Simulation summary

We ran r2SCAN+rVV10 on the reaction Ru(acac)3 → C15H20O6Ru* + H* (by C-H scission, on the surface's metal atoms; Ru(acac)3 = tris(acetylacetonato)ruthenium) on bare cubic TaN(100), distorted (surface cell area 1.54 nm²) (remark: not checked against measurements; a structure isn't fully relaxed; the ideal slab's distortion is peculiar to this cell) and found that its energy change of reaction from isolated reactants to adsorbed products is -6.52 eV.